First-principles data

According to HSE06@PBE, SnZnO2 (P4mm) has a theoretical minimum direct band gap of 2.434 eV.